Computed values

PBEsol run on Ga₃AlO₆ (Cm), under uniaxial strain of -1% in the [001] direction finished: cell length a = 12.21 Å, cell parameter along the b axis = 3.006 Å, length of lattice vector c = 5.717 Å, density = 5.409 g/cm^3, mean nearest-neighbour distance = 1.855 Å, shortest Ga–X distance (X in the first shell) = 1.828 Å
r2SCAN run on Zn₂PH (P-6m2), under 2 GPa pressure finished: cell length a = 3.950 Å, length of lattice vector c = 4.617 Å, density = 4.331 g/cm^3, mean nearest-neighbour distance = 2.281 Å, shortest P–X distance (X in the first shell) = 2.281 Å, longest center-to-vertex distance in the P coordination polyhedron = 2.309 Å
PBEsol run on Ag₂InSn (P4/mmm), biaxially strained by +3% in the (001) plane finished: cell length a = 4.514 Å, length of lattice vector c = 4.074 Å, density = 8.986 g/cm^3, mean nearest-neighbour distance = 3.040 Å, shortest Ag–X distance (X in the first shell) = 3.040 Å, longest center-to-vertex distance in the Ag coordination polyhedron = 3.192 Å
PBE run on Cu₇In₃ (C2), under uniaxial strain of +2% in the [010] direction finished: cell length a = 9.277 Å, cell parameter along the b axis = 4.895 Å, length of lattice vector c = 7.278 Å, density = 8.679 g/cm^3, mean nearest-neighbour distance = 2.643 Å, shortest In–X distance (X in the first shell) = 2.669 Å